First-principles data

Task: estimate the r2SCAN meta-GGA result for orthorhombic barium aluminum copper sulfide (BaAlCuS₃) [Cmcm, #63].
Answer: calculated lowest direct bandgap 1.101 eV

Q: What does HSE06+D3(BJ) give for WMo2Se4Te2 [P-6m2]?
A: The calculated lowest direct bandgap is 0.847 eV.

Q: What does r2SCAN meta-GGA give for trigonal LiGeBiSe₃ [P3m1, #156]?
A: The calculated lowest direct bandgap is 1.233 eV.

Task: estimate the r2SCAN0 result for trigonal CsGeO₆Cl [P312, #149].
Answer: calculated lowest direct bandgap 5.480 eV